MgNi2Al (space group P4/mmm) / WC / computed electronic band gap 0.00 eV
Ag4Al3 (space group C2/m, no. 12), (110)-oriented surface, 8.3-Å-thick slab / HSE06 / computed electronic band gap 0.00 eV